DFT results

Be₁₆BC₇ [P4/mmm] by DFT-r2SCAN -> average volume per atom 7 Å³ per atom